First-principles data

bridgmanite (magnesium metasilicate) (space group Pnma) / HSE06+BSE / refractive index at 589 nm with excitons 1.793; vs experiment: refractive index = 1.722 (orthorhombic perovskite, single crystal, at 589 nm, least principal value)
orthorhombic SrZn₂O₃ (space group Immm) / HSE06+BSE / refractive index at 589 nm with excitons 2.112
ilmenite-type calcium tin oxide, -4.5% biaxial strain in the (0001) plane / HSE06+BSE / refractive index at 589 nm with excitons 1.978
rhombohedral BaSrZr₂O₆ (space group R3m), at 20 GPa / HSE06+BSE / refractive index at 589 nm with excitons 2.199
orthorhombic InGaO₃ (space group Cmc2₁) / HSE06+BSE / refractive index at 589 nm with excitons 2.015
Nb2O5 (space group P-1), at 12 GPa / G0W0+BSE / refractive index at 589 nm with excitons 2.584; vs experiment: Nb2O5 (B, C2/c) at ambient pressure: refractive index = 2.64 (at 632.8 nm)
MgZnS2 (space group Pmc21), -2.4% uniaxial strain along [010] / HSE06+BSE / refractive index at 589 nm with excitons 2.403
hexagonal ScB₂N₃ (space group P6₃/m) / G0W0+BSE / refractive index at 589 nm with excitons 2.777
tetragonal ZnAl₂O₄ (zinc aluminate) (space group P-42m), on the lattice of CdAl2O4 / G0W0+BSE / refractive index at 589 nm with excitons 1.778; vs experiment: unstrained ZnAl2O4 (gahnite (spinel), Fd-3m): refractive index = 1.805 (at 589 nm, natural mineral)
calcium titanate-type magnesium aluminum oxide / HSE06+BSE / refractive index at 589 nm with excitons 1.799; vs experiment: MgAl2O4 (spinel, Fd-3m): refractive index = 1.723 (at 589 nm, approximate value)
triclinic SrCaZn₄Al₄N₈ (space group P1) / HSE06+BSE / refractive index at 589 nm with excitons 2.470
cubic ordered Ba₀.₂₅Sr₀.₇₅O (space group Pm-3m) / HSE06+BSE / refractive index at 589 nm with excitons 2.013